Simulation summary

With PBEsol on r²SCAN+rVV10 geometries, we obtain for rutile TiO2 with 4 Al for Ti and 2 O vacancies in 12 formula units (one quasi-random cell, stress-free, space group Pm, the ideal rutile cell's axes a ≤ b) (remark: not checked against measurements) an a-axis Born effective charge averaged over the O atoms of -2.48 e, a site-averaged b-axis Born effective charge of oxygen of -2.48 e and a mean Z*_cc(O) of -2.88 e. Calculations on rutile TiO2 with 1 Sn for Ti in 8 formula units ((110) film at +2% biaxial strain, space group Cm, the ideal rutile cell's axes a ≤ b) with PBEsol on r²SCAN+rVV10 geometries (remark: not checked against measurements) yield an a-axis Born effective charge averaged over the O atoms of -2.80 e, a site-averaged b-axis Born effective charge of oxygen of -2.80 e and a mean Z*_cc(O) of -3.42 e. Calculations on rutile TiO2 with 2 Al for Ti and 1 O vacancy in 8 formula units (lowest arrangement found, (110) film at -1% biaxial strain, space group Cm, the ideal rutile cell's axes a ≤ b) with PBEsol on r²SCAN+rVV10 geometries (remark: not checked against measurements) yield an a-axis Born effective charge averaged over the O atoms of -2.51 e, a site-averaged b-axis Born effective charge of oxygen of -2.51 e and a mean Z*_cc(O) of -3.00 e. With PBEsol on r²SCAN+rVV10 geometries, we obtain for a rutile (100) TiO2/GeO2 SL (3 and 1 cation planes in turn, stress-free, space group P2/m, the ideal rutile cell's axes) (remark: not checked against measurements) an a-axis Born effective charge averaged over the O atoms of -2.76 e, a site-averaged b-axis Born effective charge of oxygen of -2.78 e and a mean Z*_cc(O) of -3.43 e.